Computed values

half-Heusler ScPtSb (F-43m) was studied in r2SCAN+rVV10, where its ΔE_f equals -1.29 eV atom⁻¹.